First-principles data

compound  case  method  remark  result
initially bare Cu(100), after adsorbing 11.8 O per nm²  reaction H2O(g) → O(surface) + H2(g), 1.01 nm² cell  RPBE//r²SCAN+rVV10  r2SCAN+rVV10 missed its lab check; a rebuilt layer, which a real surface needn't reach  mean reaction energy (from zero up to this coverage) 1.32 eV
structurally rearranged, initially clean (001) face of monoclinic HfO₂ that has adsorbed 5.7 HF molecules per square nanometer  reaction HF(g) → HF(surface, split or whole), simulation cell with a 1.05 nm² cross-section parallel to the surface  RPBE//r²SCAN+rVV10  not checked against measurements; a rebuilt layer, which a real surface needn't reach  mean reaction energy (from zero up to this coverage) -1.41 eV; mean reaction energy (from 2.8 per nm² up to this coverage) -1.14 eV
H-terminated Si(110) surface, one H atop each top Si atom, after Br substitution of 9.6 H nm⁻²  reaction H(surface) + HBr(g) → Br(surface) + H2(g), simulation cell with a 1.25 nm² cross-section parallel to the surface  RPBE//r²SCAN+rVV10  r2SCAN+rVV10 missed its lab check on metals; a rebuilt layer, which a real surface needn't reach  mean reaction energy (from zero up to this coverage) -0.27 eV; mean reaction energy (from 7.2 per nm² up to this coverage) 0.19 eV